We ran PBEsol on HSE06 geometries on Sc(Al)–Li(Al) in AlN (aluminium nitride) (charge 0, spin 1, about Cs symmetry, nucleus: Sc with 5 N at 2.02 to 2.88 Å, part of the defect, 4.42 Å from the atom with the most spin) (remark: not checked against measurements) and found that its scandium-45 quadrupole coupling constant (QCC) is -14.7 MHz.
When Sc(Hf)–S(O) in monoclinic hafnium dioxide in P21/c (charge 0, spin 1/2, on the O site with 3 Hf at a mean 2.08 Å, about C1 symmetry, nucleus: Sc with 6 O at 2.06 to 2.39 Å and 1 S at 2.41 Å, part of the defect, 2.41 Å from the atom with the most spin) is calculated with PBEsol on HSE06 geometries (remark: not checked against measurements; this charge is never the stable one), the scandium-45 quadrupole coupling constant (QCC) is 19.7 MHz.